{"formula": "monoclinic Na2MnPt9Si5", "sg": "C2, #5", "xc": "r2SCAN", "K0 [GPa]": 120}
{"formula": "tetragonal Ta7Ru16Al9", "sg": "P4/mmm, #123", "xc": "r2SCAN", "volume [Å3/atom]": 14.4}
{"formula": "tetragonal MgGa2Te4(101)", "sg": "I-4, #82", "xc": "r2SCAN+rVV10", "remark": "may be polar", "E_surf [J/m2]": 0.50}
{"formula": "K3Dy(AsO4)2", "sg": "P-3m1", "xc": "HSE06", "ρ [g/cc]": 4.07, "energy relative to competing phases [meV atom⁻¹]": 11}